formula; case; functional; remark; segregation energy relative to a substitutional site in bulk Cu (negative = favorable segregation) [eV]
Cl-doped Σ9 (221)[1-10] symmetric tilt grain boundary of fcc Cu; Cu-site substitution at the loosest site, GB area per solute 0.77 nm²; r2SCAN meta-GGA; this method missed its lab check; -0.72